Calculated properties

Task: estimate the HSE06 on r2SCAN geometries result for an O atom (bonded to 4 Zn; 2.93 Å from the defect) at an O vacancy holding two H (charge 0; as two H on metals; the missing O was bonded to 4 Zn; nearest metals Zn at 1.6 Å, Zn at 2.1 Å, Zn at 2.1 Å, Zn at 2.7 Å and Zn at 3.5 Å) in amorphous Ga-Zn oxide (Ga:Zn = 1:5) (remark: such values missed their lab check; a learned potential made the glass; includes a lasting rearrangement of the glass).
Answer: quadrupole coupling C_Q of ¹⁷O -2.27 MHz

Q: What does LAK on r2SCAN geometries give for an O atom (bonded to 2 Ga and 1 Zn; 3.68 Å from the defect) at interstitial H (charge -1; as a hydroxyl; nearest metals Ga at 2.3 Å, Ga at 2.4 Å, Ga at 2.6 Å, Zn at 2.7 Å and Ga at 3.1 Å) in Ga-Zn-O in the amorphous phase (Ga:Zn at. ratio 5:1) (remark: such values missed their lab check; a learned potential made the glass; metals trap two of the electrons)?
A: The quadrupole coupling C_Q of ¹⁷O is -2.72 MHz.

Q: What does LAK on r2SCAN geometries give for an O atom (bonded to 2 In and 2 Zn; 3.67 Å from the defect) at an O vacancy holding two H (charge +2; as one H on metal and a hydroxyl; the missing O was bonded to 3 In and 1 Zn; nearest metals Zn at 1.7 Å, In at 2.0 Å, In at 2.6 Å, In at 3.0 Å and In at 3.6 Å) in In-Zn-O in the amorphous phase (In:Zn at. ratio 1:3) (remark: such values missed their lab check; a learned potential made the glass)?
A: The quadrupole coupling C_Q of ¹⁷O is 2.56 MHz.

Q: What does LAK on r2SCAN geometries give for an O atom (bonded to 1 In and 2 Ga; 3.64 Å from the defect) at interstitial H (charge -1; as H on metal; nearest metals Ga at 1.6 Å, Ga at 2.9 Å, In at 3.4 Å, In at 3.4 Å and Ga at 3.5 Å) in In-Ga-O in the amorphous phase (In:Ga at. ratio 1:5) (remark: such values missed their lab check; a learned potential made the glass; usually not the lowest form at this charge)?
A: The quadrupole coupling C_Q of ¹⁷O is 5.06 MHz.

Task: estimate the LAK on r2SCAN geometries result for an O atom (bonded to 3 In and 1 Ga at 1.89 to 2.65 Å) in In-Ga-O in the amorphous phase (In:Ga at. ratio 2:1) (defect-free, melt-quenched sample 8) (remark: such values missed their lab check; a learned potential made the glass).
Answer: quadrupole coupling C_Q of ¹⁷O 4.47 MHz

Task: estimate the HSE06 on r2SCAN geometries result for an O atom (bonded to 1 In, 1 Ga and 1 Zn; 3.60 Å from the defect) at interstitial H (charge -1; as a hydroxyl; nearest metals Ga at 2.4 Å, In at 2.5 Å, In at 2.8 Å, In at 3.0 Å and In at 3.6 Å) in amorphous 3:2:1 indium-gallium-zinc oxide (remark: such values missed their lab check; a learned potential made the glass; it may ionize in a larger cell; metals trap two of the electrons, and in HSE06 such forms are almost never as stable as charge +1).
Answer: quadrupole coupling C_Q of ¹⁷O 5.67 MHz

Q: What does LAK on r2SCAN geometries give for an O atom (bonded to 2 In and 2 Ga at 1.85 to 2.39 Å) in amorphous 2:1:1 indium-gallium-zinc oxide (defect-free, melt-quenched sample 8) (remark: such values missed their lab check; a learned potential made the glass)?
A: The quadrupole coupling C_Q of ¹⁷O is -2.93 MHz.

Q: What does LAK on r2SCAN geometries give for an O atom (bonded to 1 Ga and 3 Zn at 1.88 to 2.19 Å) in amorphous Ga-Zn oxide (Ga:Zn = 1:1) (defect-free, quenched sample 4) (remark: such values missed their lab check; a learned potential made the glass)?
A: The quadrupole coupling C_Q of ¹⁷O is -3.17 MHz.

Q: What does LAK on r2SCAN geometries give for an O atom (bonded to 3 Ga at 1.80 to 2.06 Å) in a-Ga₂O₃ (defect-free, melt-quenched sample 7) (remark: such values missed their lab check; a learned potential made the glass)?
A: The quadrupole coupling C_Q of ¹⁷O is 4.89 MHz.

Task: estimate the r2SCAN with semicore states result for an O atom (bonded to 2 Ga and 1 Zn at 1.83 to 1.98 Å) in amorphous In-Ga-Zn oxide (In:Ga:Zn = 1:4:1) (defect-free, quenched sample 6) (remark: such values missed their lab check; a learned potential made the glass).
Answer: quadrupole coupling C_Q of ¹⁷O 5.92 MHz

Q: What does DFT-r2SCAN give for an O atom (bonded to 3 In; 1.94 Å from the defect) at interstitial H (charge +1; as a hydroxyl; nearest metals Ga at 2.5 Å, In at 2.6 Å, In at 2.9 Å, In at 3.0 Å and In at 3.1 Å) in In-Ga-O in the amorphous phase (In:Ga at. ratio 3:1) (remark: such values missed their lab check; a learned potential made the glass)?
A: The quadrupole coupling C_Q of ¹⁷O is 3.56 MHz and the field-gradient asymmetry η is 0.25.

Task: estimate the DFT-r2SCAN result for an O atom (bonded to 4 In; 3.81 Å from the defect) at interstitial H (charge +1; as a hydroxyl; nearest metals Zn at 2.3 Å, In at 2.4 Å, In at 2.4 Å, In at 2.6 Å and In at 3.7 Å) in In-Zn-O in the amorphous phase (In:Zn at. ratio 5:1) (remark: such values missed their lab check; a learned potential made the glass).
Answer: quadrupole coupling C_Q of ¹⁷O 1.57 MHz and field-gradient asymmetry η 0.67